Calculated properties

r2SCAN+rVV10 gives the band of the twist of CH2 bonded to C and N (mixed with the rock of CH3 bonded to C; the lower in wavenumber of 2 such; one mode per cell) at the reacting site before the step O-H* + (O)2Hf(NEtMe)2* → (O)3Hf(NEtMe)* + HNEtMe (earlier: Hf(NEtMe)4 binds at O-H and loses NEtMe as HNEtMe, then the grafted group loses NEtMe as HNEtMe to another O-H) on amorphous SiO2 surface carrying 4.1 × 10¹⁴ OH/cm² (cell area 1.5 nm²) (remark: such values missed their lab check in r2SCAN+rVV10; one small patch, and a learned potential made the glass) a harmonic frequency of 1290 cm-1.